Computed values

formula & system & theory & remark & segregation energy ΔE_seg from the energetically preferred site in bulk NiSi (negative = attractive) [eV] \\
\hline
interstitial O at the asymmetric 104° grain boundary (2 -3 5)/(-1 0 -1) in MnP-type NiSi & site ranked 49 of 156 from the most stable by a learned potential, 0.79 solute atoms per nm² & RPBE & not checked against measurements; may depend on the cell's size & -0.86 \\